| Compound | Symmetry | Functional | Density [g/cm³] | Energy above competing phases [meV/atom] | Cohesive energy [eV/atom] |
|---|---|---|---|---|---|
| SnCrS3 | R-3 | r²SCAN+rVV10 | 4.24 | 65 | 4.01 |